a-SiO2 slab with 4.1 surface OH per nm², reaction O-H* + RuO4 → O-RuO3(OH)* at a full inhibitor layer of HCOOH (bound by HCOOH + OH* → CHO2* + H2O; 4.1 per nm²), less one molecule per cell,, lateral cell area: 1.45 nm² | HSE06-D3(BJ)//r²SCAN+rVV10 (remark: not checked against measurements; one patch of a glass that a learned potential made; the slab has a lower form) | ΔE_TS (vs. separated reactants) 1.26 eV | E_TS − E_IS, with the adsorbed state as initial state (IS) 1.96 eV | transition-state energy difference between the inhibited and uninhibited surfaces (inhibited − uninhibited, each at its best site) 0.45 eV